Calculations on Br migration by the interstitial mechanism in alpha-quartz GeO2 (P3121) (path: the lowest for long-range travel along one line, charge +1) with PBEsol (remark: not checked against measurements) yield a lowest principal value of the saddle's elastic dipole less the ground state's orientation average (positive if it expands the crystal) of -3.4 eV, a middle principal value of the saddle's elastic dipole less the ground state's orientation average (positive if it expands the crystal) of 2.7 eV and a highest principal value of the saddle's elastic dipole less the ground state's orientation average (positive if it expands the crystal) of 4.8 eV.
Calculations on the complex formed by a vacant O site and Ca at the Al position in α-Al₂O₃ (R3̄c) (charge +1, atom: Ca with 7 O at 2.10 to 2.87 Å, part of the defect) with HSE06 ΔSCF on r2SCAN geometries (remark: such values missed their lab check, which had only other elements) yield a core-level Ca 2p binding-energy shift (relative to Ca on Al's site at charge -1) of 2.41 eV.
With DD-RSH-CAM, we obtain for Rh at the Al position in Al₂MgO₄ spinel (Fd3̄m) (remark: this charge state isn't settled) a distance from the Rh atom to its nearest neighbour, O (charge +4) of 1.84 Å, a displacement of the Rh atom from the lattice site (charge +4) of 0.03 Å, a distance from the Rh atom to its nearest neighbour, O (charge +2) of 1.90 Å, a displacement of the Rh atom from the lattice site (charge +2) of 0.00 Å, a distance from the Rh atom to its nearest neighbour, O (charge +1) of 1.94 Å and a displacement of the Rh atom from the lattice site (charge +1) of 0.00 Å.
Calculations on V_O–2F complex near the interface of a-HfO₂ on a-SiO₂ (d_int = 2.0 Å (in a-HfO₂, from interface #1)) with HSE06 (remark: one site in one model; a metastable level; involves a charge at which the stack's own anions bond to each other; this method missed its lab check) yield a transition level above valence band of amorphous HfO2 (+2/+1) of 1.60 eV.
Calculations on the recoil ejection of F from the surface of initially bare Mo(100), then modified (added F: 2.5 per nm²) (kick along the outward normal to the F atom, which has 2 F-Mo bonds to the surface and is outermost, 0.79 nm² cell at 0 K, one trajectory after a recoil of 5.9 eV) with r2SCAN molecular dynamics (remark: the fragment may still share charge with the slab where its flight was stopped) yield a gain in potential energy (at 7.17 fs) of 1.01 eV, a gain in potential energy (at 15.37 fs) of 2.37 eV, a gain in potential energy (at 23.37 fs) of 3.26 eV, a gain in potential energy (at 34.65 fs) of 3.99 eV and a gain in potential energy (at 47.72 fs) of 4.36 eV.
With HSE06, we obtain for the complex formed by S at the N position and O at the N position in cubic BN (energetically preferred configuration in each charge state) (remark: not checked against measurements) a lowest principal value of the elastic dipole (positive if it expands the crystal) (charge 0) of 11.7 eV, a middle principal value of the elastic dipole (positive if it expands the crystal) (charge 0) of 26.8 eV and a highest principal value of the elastic dipole (positive if it expands the crystal) (charge 0) of 58.8 eV.
With r2SCAN, we obtain for an O atom (bonded to 3 In and 1 Ga; 3.40 Å from the defect) at interstitial H (charge -1; as a hydroxyl; nearest metals Ga at 2.5 Å, In at 2.7 Å, Ga at 2.7 Å, In at 2.9 Å and Ga at 3.1 Å) in amorphous In-Ga-Zn-O (In:Ga:Zn = 3:1:1) (remark: not checked against measurements; a learned potential made the glass; it may ionize in a larger cell; metals trap two of the electrons, and in HSE06 such forms are almost never as stable as charge +1; includes a lasting rearrangement of the glass; without the cell's charged background, about 0.2 eV higher per unit of positive charge; with the core hole its sign may differ) an initial-state O 1s binding-energy shift (relative to its element's mean in the defect-free film) of -0.13 eV and an initial-state O 1s binding-energy shift (relative to the same atom without the defect) of 0.17 eV.
With r2SCAN, we obtain for an H atom (of a hydroxyl; nearest O at 0.989 and 1.68 Å; its O has Zn at 1.99 Å (which has 4 O), Zn at 2.14 Å (5 O), In at 2.26 Å (5 O)) at interstitial H (charge -1; as a hydroxyl; nearest metals Zn at 2.5 Å, Zn at 2.6 Å, Zn at 2.6 Å, Zn at 2.6 Å and In at 2.7 Å) in amorphous In-Ga-Zn oxide (In:Ga:Zn = 1:1:2) (remark: such values missed their lab check, which had only other elements; a learned potential made the glass; it may ionize in a larger cell; metals trap two of the electrons, and in HSE06 such forms are almost never as stable as charge +1; includes a lasting rearrangement of the glass) a quadrupole coupling C_Q of ²H of 0.215 MHz and a field-gradient asymmetry η of 0.04.
Calculations on a vanadium interstitial in zinc-blende Si₀.₅Ge₀.₅ (an ordered alloy, charge 0, spin 1/2, about C3v symmetry, nucleus: Si with 4 Ge at 2.38 to 2.42 Å and 1 V at 2.53 Å, 2.53 Å from the atom with the most spin) with PBEsol on HSE06 geometries (remark: the ground state is unsure) yield a net spin on the atom (in its Voronoi cell) of 0.025 electrons.
With RPBE on rescaled r2SCAN geometries, we obtain for Cl at a vacancy trap on the Ta sublattice of Ta₂C (P3̄m1) (Cl coordination: 3 Ta + 3 C) (remark: not checked against measurements; the lowest interstitial has a host atom off its site, which may take a high barrier to reach; in the undisturbed crystal it would dissolve less, bind to vacancies more strongly and perhaps move faster) a binding energy of interstitial Cl to the vacancy (positive if they attract, without zero-point energy) of 5.73 eV and a binding energy of interstitial Cl to the vacancy (positive if they attract, with zero-point energy from r2SCAN) of 5.74 eV.
Calculations on the reaction SiH3(g) + H* → SiH4(g) (abstraction by a radical) at a surface Sn atom next to Ge on hydrogen-passivated germanium (001) surface with 2×1 periodicity (2.56 nm² supercell) with HSE06-D3(BJ)//r2SCAN+rVV10 (remark: r2SCAN+rVV10 missed its lab check on barriers; no saddle was found) yield an overall barrier (largest rise from any state to a later one, desorption included) of 0.33 eV.
With r2SCAN+rVV10, we obtain for the etch step (*CH2)2(*O)SiF + HF(g) + NH3(g) → (*CH2)(*O)SiF2 + *CH3 + NH3(g) (HF breaking the Si-C back bond, with NH3 as the proton's relay; CH2 in place of two of the site's O neighbours) on α-cristobalite SiO₂(101) with 4.9 Q3 silanols per nm² (1.63 nm² supercell) (remark: the saddle covers only a later part of the step) a zero-point correction to the activation barrier (from the adsorbed state) of -0.09 eV and a zero-point correction to the transition-state energy (relative to the separated reactants) of 0.13 eV.
Calculations on the reaction Ga-O + HF → Ga-F + H-O of one molecule with one Ga-O bond in Ga₂O₃ in the amorphous state (local geometry of one bond selected for a low transition state: length 1.84 Å, Ga–O–Ga angles involving it 94° and 118°, 4 O nearest neighbours at the attacked Ga, 3 Ga at the leaving O) with PBE0-D3(BJ) on r2SCAN+rVV10 geometries (remark: a learned potential made the glass; the attacked bond doesn't fully break) yield a computed gap of the cell at Γ (at the transition state) of 4.64 eV and a computed gap of the cell at Γ (in the product) of 4.59 eV.
Calculations on wurtzite AlN with 16.7% Ca and 16.7% Zr on the cation sublattice (film orientation (0001), biaxial strain +2%, one Al₃₂Ca₈Zr₈N₄₈ SQS, switching path: uniform, via layered hexagonal) with LDA (remark: not checked against measurements) yield a switching barrier of 154.5 meV per formula unit, an energy of the reversed state relative to the start, with the dopants left in place of -18.7 meV per formula unit and a spontaneous polarization (half the charge switched along c) of 97.7 μC/cm².
Calculations on the complex formed by a H interstitial and Al at the Ti position in tetragonal TiSrO₃ (charge +1, spin 1/2, about C1 symmetry, nucleus: O with 2 Ti at 1.93 to 2.00 Å and 2 Sr at 2.65 to 2.66 Å, 2.8 Å from the atom with the most spin) with PBEsol on HSE06 geometries (remark: some of the distortion may be the host's own) yield an isotropic ¹⁷O hyperfine coupling a of -5.20 MHz, an axial ¹⁷O hyperfine coupling b (A∥ = a + 2b) of -8.45 MHz, a quadrupole coupling eQVzz/h of ¹⁷O of -0.95 MHz and a net spin on the atom (in its Voronoi cell) of 0.054 electrons.
With LDA, we obtain for ZrO₂:N,F in the polar Pca21 orthorhombic phase, 3.12% N and 3.12% F anion-site substitution (polarization flipped uniformly in a stress-free Zr₃₂O₆₀N₂F₂ cell, polar layers and nonpolar spacers trading roles) (remark: not checked against measurements) a switching barrier of 67.3 meV per formula unit, an energy of the reversed state relative to the start, with the dopants left in place of 52.0 meV per formula unit and a spontaneous polarization (half the charge switched along c) of 54.2 μC/cm².
Calculations on an O atom (bonded to 3 Ga and 1 Zn; 3.45 Å from the defect) at interstitial H (charge +1; as a hydroxyl; nearest metals Ga at 2.4 Å, Zn at 2.5 Å, Zn at 2.5 Å, Ga at 2.6 Å and Ga at 2.8 Å) in non-crystalline Ga-Zn oxide of metal composition Ga:Zn = 5:1 with r2SCAN (remark: such values missed their lab check; a learned potential made the glass) yield a quadrupole coupling C_Q of ¹⁷O of -2.83 MHz and a field-gradient asymmetry η of 0.63.
With RPBE//rev-vdW-DF2, we obtain for the reaction Rh(CH2CHCH2)3* → Rh(CH2CHCH2)2(CH2CHCH)* + H* on Rh(111) precovered with 7.6 CO per nm² (1.57 nm² cell) (remark: an adsorbed state may be short-lived; the reactant is unbound in this method, so this means little) an activation barrier from the adsorbed reactant of 0.81 eV.
With RPBE on rescaled rev-vdW-DF2 geometries, we obtain for F diffusion toward the bulk at the Si-terminated Mo₃Si(110) surface (initial state: most stable surface site, final state: most stable subsurface site down to 2.15 Å, moving atom: the most weakly adsorbed of 7 F per cell (10.3 nm⁻²), others remain adsorbed) (remark: not checked against measurements; metastable, as a structure with another adatom moved lies lower; the saddle leads to a state with another adatom moved) an overall barrier (without zero-point energy) of 5.21 eV.
Calculations on H diffusion toward the bulk at the (0001) face of Co in its ferromagnetic state (initial state: most stable surface site, final state: most stable subsurface site down to 2.15 Å, moving atom: the most weakly adsorbed of 5 H per cell (10.5 nm⁻²), others remain adsorbed) with rev-vdW-DF2 (remark: not checked against measurements) yield an overall barrier (without zero-point energy) of 0.83 eV, a zero-point correction to the barrier of 0.02 eV and a rate prefactor (300 °C) of 9.5e+12 s⁻¹.
Calculations on CH₃CH₂I(a) → CH₂CH₂I(a) + H(a) on Ru(0001) precovered with 1.3 hexafluoroacetylacetonato ligands/nm² (1.59 nm² cell, hfac: hexafluoroacetylacetonate) with rev-vdW-DF2 (remark: this method missed its lab check on clean surfaces' barriers; a reactant or product has no intact minimum; the clean surface's cell may differ in width; the clean surface's value is doubtful; further bonds break past the saddle) yield an energy of the transition state less that on the clean surface, both relative to the gas of -0.17 eV.
With PBE0-D3(BJ)/SMD//B3LYP-D4, we obtain for Si nitride Si-N scission by H₃PO₄ (SiF₃-N(SiH₃)₂ cluster, aqueous phase) (1 extra explicit H2O, 1 M etchant, associative mechanism) (remark: this method missed its lab check) a Gibbs energy of the reactant complex relative to the separated reactants (25 °C) of 29.9 kJ/mol, a Gibbs energy of the first transition state relative to the separated reactants (Si-O forms, 25 °C) of 33.4 kJ/mol, a Gibbs energy of the first intermediate relative to the separated reactants (adduct, 25 °C) of 16.8 kJ/mol, a Gibbs energy of the second transition state relative to the separated reactants (H transfer, 25 °C) of 38.7 kJ/mol, a Gibbs energy of the second intermediate relative to the separated reactants (adduct, 25 °C) of 13.5 kJ/mol and a Gibbs energy of the third transition state relative to the separated reactants (Si-N breaks, 25 °C) of 27.5 kJ/mol.
Calculations on gaseous InMe2(SMe) (name: (methanethiolato)dimethylindium) with binary-encounter-Bethe (BEB) theory on G0W0 levels//ωB97X-D3(BJ) (remark: not checked against measurements) yield a total electron-impact ionization cross section at 10 eV of 0.486 Å², a total electron-impact ionization cross section at 12 eV of 1.63 Å², a total electron-impact ionization cross section at 15 eV of 3.81 Å², a total electron-impact ionization cross section at 20 eV of 8.08 Å², a total electron-impact ionization cross section at 30 eV of 13.8 Å² and a total electron-impact ionization cross section at 50 eV of 18.0 Å².
Calculations on the vapor-phase conversion of SiH₂F₂ and AlH₃ into SiH₃F and AlH₂F by exchange of ligands with transition-state theory with Eckart tunneling on CCSD(T)//ωB97X-D3(BJ) (remark: not checked against measurements; overstated, as the saddle lies below the reactants) yield a log10 of the rate constant in cm³ molecule⁻¹ s⁻¹ (100 °C, high-pressure limit) of -13.0, a log10 of the rate constant in cm³ molecule⁻¹ s⁻¹ (200 °C, high-pressure limit) of -13.1, a log10 of the rate constant in cm³ molecule⁻¹ s⁻¹ (300 °C, high-pressure limit) of -13.0 and a log10 of the rate constant in cm³ molecule⁻¹ s⁻¹ (400 °C, high-pressure limit) of -13.0.
With r2SCAN, we obtain for interstitial N in monoclinic ZrO2 (P21/c) (net spin 1 μB at charge +4 and 0 μB at charge +3, in a metastable form at charge +3) (remark: one charge is never the lowest (negative U); this method missed its lab check) a transition level above valence band (+4/+3) of 0.04 eV and a transition level below conduction band (+4/+3) of 4.12 eV.
Calculations on the gas-phase ion-pair formation e⁻ + Ti(SiMe3)(OMe)3 → Ti(SiMe3)(OMe)2⁺ (rearranged) + OCH3⁻ + e⁻ with B2GP-PLYP-D3(BJ)//ωB97X-D3(BJ) (remark: not checked against measurements) yield a thermochemical threshold energy at 0 K of 8.85 eV.
With TASK, we obtain for interstitial H near the interface of Si₃N₄ on the polar faces of Al₀.₂₅Ga₀.₇₅N (5.8 Å into Al₀.₂₅Ga₀.₇₅N from interface 2, N face (0001̄) of Al₀.₂₅Ga₀.₇₅N against Si₃N₄, bonded to 1 N at charge +1 and to 3 Al at charge -1) (remark: one site in one model; its depth differs with its charge; the same calculation in HSE06 missed its lab check) a transition level above valence band of Al0.25Ga0.75N (+1/-1) of 2.75 eV.
With r2SCAN with semicore states, we obtain for an In atom (bonded to 5 O at 2.04 to 2.33 Å) in amorphous In-Zn oxide (In:Zn = 1:1) (defect-free, quenched sample 7) (remark: such values missed their lab check, which had only other elements; a learned potential made the glass) a quadrupole coupling C_Q of ¹¹⁵In of 234 MHz.
With optB88-vdW//rev-vdW-DF2, we obtain for Al(CH₃)₃(ads) → Al(CH₃)₂(ads) + CH₃(ads) on CoAl(110) (Al/Co termination, Al precoverage 14.3 nm⁻²) (supercell area of 0.91 nm²) (remark: the same calculation in rev-vdW-DF2 missed its lab check on clean surfaces' barriers; an adsorbed state may be short-lived; no saddle, as the path falls straight to the products; DFT didn't follow the whole path; the top lies below the separated reactants or products) an energy of the proposed path's top above the separately adsorbed products of 0.25 eV.
Calculations on an O atom (bonded to 2 In and 2 Zn; to 3 In without the defect; 3.12 Å from the defect) at an O vacancy (charge +2; the missing O was bonded to 2 In and 1 Zn; nearest metals In at 2.4 Å, Zn at 2.6 Å, In at 2.8 Å, In at 3.0 Å and In at 3.1 Å) in non-crystalline In-Zn oxide of metal composition In:Zn = 2:1 with LAK on r2SCAN geometries (remark: such values missed their lab check; a learned potential made the glass) yield a quadrupole coupling C_Q of ¹⁷O of 2.23 MHz.
Calculations on the third intermediate in the aqueous cleavage of the Si-O bond of Si(NH2)2(OH)-OSiH3 (a cluster model of silicon oxynitride) by HF with H3PO4 (3 further explicit waters, etchant at 1 mol/L, its parts already together, associative path; at this point: adduct) with ωB97M-V/SMD//B3LYP-D4 yield a Si-O Wiberg bond order (bond to the leaving group) of 0.55, an intrinsic atomic orbital charge on the central Si of 1.84 e, an intrinsic atomic orbital charge on the leaving O of -1.01 e and a Si-F Wiberg bond order (new bond) of 0.51.
Calculations on the 12 O atoms (those within 4 Å of the defect) at interstitial H (charge -1; as H on metal; nearest metals In at 1.9 Å, In at 2.2 Å, Ga at 2.9 Å, Zn at 2.9 Å and In at 3.1 Å) in amorphous In-Ga-Zn oxide (In:Ga:Zn = 10:1:1) with r2SCAN (remark: not checked against measurements; a learned potential made the glass; usually not the lowest form at this charge; without the cell's charged background, about 0.2 eV higher per unit of positive charge) yield a mean initial-state O 1s binding-energy shift (relative to the same atoms without the defect) of 0.05 eV.